Simulation summary

Within DFT-PBEsol, monoclinic CaCoGe in C2/m (at 6 GPa) is found to have a density of states within about 0.2 eV of the Fermi level of 0.646 states/eV per atom, a shear modulus (Hill average) of 39.87 GPa, a Young's modulus (Hill average) of 102.7 GPa, an enthalpy relative to the P4/nmm structure of 121.6 meV/atom, a Poisson's ratio (Hill average) of 0.288 and a longitudinal speed of sound in a polycrystal of 4.958 km/s. Within DFT-r2SCAN, orthorhombic In3GaP4 in Amm2 (+2.25% biaxial strain in the (001) plane) (remark: without LO-TO splitting) is found to have a highest zone-center phonon frequency of 337 cm⁻¹.